Computed values

According to DFT (PBEsol), the band of the C-C stretch of CH3 bonded to C (one mode per cell) at the reacting site after the step Hf-O-H* + ZnEt2 → Hf-O-ZnEt* + C2H6 (earlier: HfCl4 binds at O-H and loses Cl as HCl, then H2O replaces the grafted group's Cl with OH, releasing HCl (three times)) on Q³ α-cristobalite SiO2(101) surface (4.9 SiOH nm⁻²) (1.6 nm² supercell) (remark: not checked against measurements; another conformer than in r2SCAN+rVV10; the product may have lower forms) has an infrared intensity (per cell, field normal to the surface) of 30 km/mol.